First-principles data

Compound & Symmetry & System & Functional & Remark & Result & experiment \\
\hline
La₄Si₃O₁₂ & R3̄, No. 148 & - & PBE & - & crystal density 6.547 g cm⁻³; avg. NN distance r_NN 1.923 angstrom; lattice parameter along the a axis 5.307 angstrom; c 25.95 angstrom; ⟨d⟩ from the Si site to its 6 NNs 1.850 angstrom & La4Si3O12 (hexagonal, P63/m): density = 5.3 g/cm³ \\
LaNiGa₂ & Cmmm, No. 65 & +1.2% [010] uniaxial strain & r²SCAN & - & electronic density of states near the Fermi level (within about 0.2 eV) 0.635 states/eV per atom & - \\
PbCd2SeTe2 & Cm & - & r²SCAN & - & conduction-band effective mass 0.34 m_e & - \\
Cu₃S₄ & Fd3̄m, No. 227 & constrained to the Co₃S₄ lattice & PBEsol & - & computed E_gap 0.00 eV & - \\
Y₂ScInN₄ & P2/m, No. 10 & - & r²SCAN & - & lowest optical phonon frequency at Γ (imaginary shown as negative) 106.7 cm^-1 & - \\
BaPb₃ & R3̄m, No. 166 & -2.25% (0001) biaxial strain & r²SCAN & - & atomic volume 33.2 A^3/atom & - \\
BiSbTe3 & R3m & -1.5% biaxial strain in the (0001) plane & CHGNet 0.3.0+D3(BJ) (machine-learned potential) & - & lowest optical phonon frequency at Γ (imaginary shown as negative) 20.76 cm^-1 & - \\
Ge₅Sn₇ & Cm, No. 8 & - & r²SCAN & - & electronic density of states near the Fermi level (within about 0.4 eV) 0.105 states/eV per atom & - \\
WMoCo₂Al₄ & Pmm2, No. 25 & - & WC & not the ground state; doubtful: it includes the strain energy of another functional's geometry & enthalpy of formation -0.09 eV per atom & - \\
ordered Zn₀.₅Hg₀.₅Te & P4̄m2, No. 115 & +1.5% (001) biaxial strain & LDA & - & energy relative to the unstrained structure 2.095 meV/atom; average in-plane stress (tensile positive) 0.721 GPa & - \\
Si2CGe & P3m1 & -3.6% uniaxial strain along [0001], other dimensions held & LDA & - & lowest optical phonon frequency at Γ (imaginary shown as negative) 97.65 cm^-1 & - \\
InGa2AlSb4 & Cm & +1% uniaxial strain along [100] & PBE & - & energy relative to the unstrained structure 0.726 meV/atom; σ (uniaxial, tension positive) 0.757 GPa & - \\
CsPbI2Br & P4/mmm & - & WC & - & computed E_gap 1.03 eV & - \\
WReS₄ & P2₁/m, No. 11 & under 2 GPa & rev-vdW-DF2 & - & atomic volume 17.6 A^3/atom & - \\
Ta2Si4C3Ge3 & P3m1 & - & optB88-vdW & - & atomic volume 14.8 A^3/atom & - \\
Cu2GaInO4 & P-3m1 & - & MACE-MPA-0 (machine-learned potential) & - & bulk modulus B_0 129 GPa & - \\
Pb3Ge13 & P3m1 & +2.25% shear strain between [1-100] and [0001] & LAK & - & electronic density of states near the Fermi level (within about 0.4 eV) 0.128 states/eV per atom & - \\
orthorhombic barium orthosilicate & - & - & vdW-DF-cx & - & computed direct band gap 4.954 eV & - \\
MgSnS₂ & P4/mmm, No. 123 & constrained to the MgSnSe₂ lattice & PBE & - & avg. NN distance r_NN 2.913 angstrom; ⟨d⟩ from the S site to its 6 NNs 2.914 angstrom & - \\
FePt₂Ni & P4/mmm, No. 123 & under 1.5 GPa & EAM (force field) & - & atomic volume 12.6 A^3/atom & - \\
CoCu & P3m1, No. 156 & +1.5% (0001) biaxial strain & optB88-vdW & - & net magnetic moment μ 0.77 Bohr magnetons per atom & - \\
RuIr2Co & C2/m & +1.6% biaxial strain in the (001) plane, other dimensions held & PBE & - & net magnetic moment μ 0.38 Bohr magnetons per atom & - \\
GeSi₂C₂ & R3m, No. 160 & biaxially strained by +1.6% in the (0001) plane, cell otherwise fixed & LDA & - & computed E_gap 0.00 eV & - \\
ordered Ta₀.₅Nb₀.₅Co₃ & P6̄m2, No. 187 & +1.2% (0001) biaxial strain & PBE & - & electronic density of states near the Fermi level (within about 0.2 eV) 0.983 states/eV per atom & - \\